NbPdTe$_4$ (Cm) was studied in r2SCAN+rVV10, where its density equals 7.453 g/cm³, its mean distance to the nearest neighbour equals 2.705 Å, its lattice constant a equals 13.99 Å, its lattice constant b equals 3.813 Å, its lattice constant c equals 6.501 Å and its β of the conventional cell equals 114.3 °.
Sc3Au2Al4 (C2/m) was studied in r2SCAN meta-GGA, where its density equals 6.380 g/cm³, its mean distance to the nearest neighbour equals 2.690 Å, its lattice constant a equals 10.07 Å, its lattice constant b equals 4.452 Å, its lattice constant c equals 8.316 Å and its β of the conventional cell equals 117.2 °.
Rb2MnF5 (P4/mmm) was studied in DFT (PBEsol), where its density equals 3.573 g/cm³, its mean distance to the nearest neighbour equals 2.170 Å, its lattice constant a equals 5.994 Å, its lattice constant c equals 4.151 Å and its mean distance from the Rb site to its 10 nearest neighbours equals 2.981 Å. Measurements on it find a = 6.1, c = 4.14 Å (tetragonal).
SnS (P4/nmm) was studied in r2SCAN+rVV10, where its density equals 4.943 g/cm³, its mean distance to the nearest neighbour equals 2.709 Å, its lattice constant a equals 4.826 Å, its lattice constant c equals 4.349 Å and its mean distance from the S site to its 4 nearest neighbours equals 2.709 Å. In the lab, SnS (herzenbergite, Pnma) shows a density of 5.22 g/cm³.
RbKCdTe (F$\bar{4}$3m) was studied in DFT (PBEsol), where its density equals 4.138 g/cm³, its mean distance to the nearest neighbour equals 3.622 Å, its lattice constant a equals 8.365 Å and its mean distance from the Cd site to its 8 nearest neighbours equals 3.622 Å.
Within DFT (PBEsol), La$_3$Rh$_2$CdGa$_2$ (Amm2) is found to have a density of 7.835 g/cm³, a mean distance to the nearest neighbour of 2.794 Å, a lattice constant a of 4.056 Å, a lattice constant b of 13.06 Å, a lattice constant c of 6.997 Å and a mean distance from the Cd site to its 10 nearest neighbours of 3.234 Å.
FeAu3Cu (C2/c) was studied in DFT (PBEsol), where its density equals 15.74 g/cm³, its mean distance to the nearest neighbour equals 2.668 Å, its lattice constant a equals 4.571 Å, its lattice constant b equals 14.50 Å, its lattice constant c equals 4.570 Å and its β of the conventional cell equals 98.34 °.
HfTi2Pt4Sb4 (Aem2) was studied in HSE06 hybrid DFT, where its density equals 10.81 g/cm³, its mean distance to the nearest neighbour equals 2.622 Å, its lattice constant a equals 8.793 Å, its lattice constant b equals 8.800 Å and its lattice constant c equals 12.24 Å.
Within r2SCAN meta-GGA, CoTl$_2$ (Fddd) is found to have a density of 12.33 g/cm³, a mean distance to the nearest neighbour of 2.831 Å, a lattice constant a of 5.538 Å, a lattice constant b of 9.665 Å, a lattice constant c of 18.84 Å and a mean distance from the Tl site to its 15 nearest neighbours of 3.304 Å.
MnRh$_2$Pd$_6$ (C2/m) was studied in DFT (PBEsol) (remark: not the ground state), where its density equals 11.73 g/cm³, its mean distance to the nearest neighbour equals 2.676 Å, its lattice constant a equals 11.54 Å, its lattice constant b equals 3.828 Å, its lattice constant c equals 6.073 Å and its β of the conventional cell equals 108.4 °.
Within HSE06 hybrid DFT, PbHfSiO$_5$ (C2/c) is found to have a density of 7.537 g/cm³, a mean distance to the nearest neighbour of 1.814 Å, a lattice constant a of 6.945 Å, a lattice constant b of 9.184 Å, a lattice constant c of 7.513 Å and a β of the conventional cell of 114.8 °.
CsAgBr$_2$I (I4/mmm) was studied in r2SCAN meta-GGA, where its density equals 5.052 g/cm³, its mean distance to the nearest neighbour equals 2.943 Å, its lattice constant a equals 7.779 Å, its lattice constant c equals 11.46 Å and its mean distance from the I site to its first shell of neighbours equals 2.747 Å.
Within r2SCAN+rVV10, ScGe$_2$InTe$_5$ (P3m1) is found to have a density of 6.012 g/cm³, a mean distance to the nearest neighbour of 2.905 Å, a lattice constant a of 4.203 Å, a lattice constant c of 17.03 Å and a mean distance from the In site to its 6 nearest neighbours of 3.017 Å.
Sc$_3$Sn (Pm$\bar{3}$m) was studied in r2SCAN meta-GGA, where its density equals 4.578 g/cm³, its mean distance to the nearest neighbour equals 3.192 Å, its lattice constant a equals 4.514 Å and its mean distance from the Sc site to its 12 nearest neighbours equals 3.192 Å.
LaCoC2 (P4/nmm) was studied in r2SCAN meta-GGA, where its density equals 7.122 g/cm³, its mean distance to the nearest neighbour equals 1.888 Å, its lattice constant a equals 3.755 Å, its lattice constant c equals 7.339 Å and its mean distance from the La site to its 5 nearest neighbours equals 2.657 Å.
Within r2SCAN meta-GGA, Al4MnPd5 (P4/mmm) (remark: not the ground state) is found to have a density of 8.023 g/cm³, a mean distance to the nearest neighbour of 2.631 Å, a lattice constant a of 3.048 Å, a lattice constant c of 15.48 Å and a mean distance from the Al site to its first shell of neighbours of 2.798 Å.
Within r2SCAN meta-GGA, CuSi (F$\bar{4}$3m) is found to have a density of 4.141 g/cm³, a mean distance to the nearest neighbour of 2.285 Å, a lattice constant a of 5.277 Å and a shortest distance from Cu to another atom of 2.285 Å.
Ga$_4$Al$_3$N$_4$As$_3$ (R3m) was studied in r2SCAN meta-GGA, where its density equals 4.854 g/cm³, its mean distance to the nearest neighbour equals 2.079 Å, its lattice constant a equals 3.509 Å, its lattice constant c equals 61.65 Å and its mean distance from the N site to its 4 nearest neighbours equals 2.057 Å.
HfZrSiP (P$\bar{6}$m2) was studied in r2SCAN meta-GGA, where its density equals 7.140 g/cm³, its mean distance to the nearest neighbour equals 2.642 Å, its lattice constant a equals 3.722 Å, its lattice constant c equals 12.75 Å and its mean distance from the Si site to its 6 nearest neighbours equals 2.739 Å.
Within r2SCAN+rVV10, Ge$_2$SeTe (Pm) is found to have a density of 5.420 g/cm³ and a mean distance to the nearest neighbour of 2.625 Å.
Within rev-vdW-DF2, CuV2S6 (C2/m) is found to have a density of 3.701 g/cm³, a mean distance to the nearest neighbour of 2.249 Å, a lattice constant a of 15.17 Å, a lattice constant b of 3.191 Å, a lattice constant c of 6.976 Å and a β of the conventional cell of 108.0 °.
In$_2$MnZnF$_6$ (Fm$\bar{3}$m) (-3% [110] uniaxial strain) was studied in DFT (PBEsol), where its density equals 5.396 g/cm³, its mean distance to the nearest neighbour equals 2.212 Å, its shortest distance from Zn to its first shell of neighbours equals 2.035 Å, its longest distance from Zn to its first shell of neighbours equals 2.069 Å and its mean transverse strain equals 1.151 %.
Within r2SCAN meta-GGA, PdTe (Fm$\bar{3}$m) is found to have a density of 8.998 g/cm³, a mean distance to the nearest neighbour of 2.785 Å, a lattice constant a of 5.569 Å and a shortest distance from Pd to another atom of 2.785 Å. Experiment gives PdTe (kotulskite, nickeline type, P63/mmc) a density of 9.18 g/cm³.
ZrNbGe (I4/mmm) was studied in r2SCAN meta-GGA, where its density equals 7.642 g/cm³, its mean distance to the nearest neighbour equals 2.776 Å, its lattice constant a equals 3.864 Å, its lattice constant c equals 14.95 Å and its mean distance from the Nb site to its 8 nearest neighbours equals 2.762 Å.